Formula; Symmetry; Theory; Remark; Highest-frequency Γ mode without LO–TO splitting [cm^-1]
BaScTe2F; #123; PET-MAD-S 1.6 (machine-learned potential); without LO-TO splitting; 260
La2Sb2Te3; #166; LDA; without LO-TO splitting; 150